Crystal; Symmetry; System; Method; Result
HfTi₂N₂; Immm, No. 71; (1 0 3) face; r²SCAN; molecular H₂O adsorption energy (DFT, r2SCAN) -0.73 eV
La4AuSi5O18; P1; -; r²SCAN; cell volume per atom 14 Å³ per atom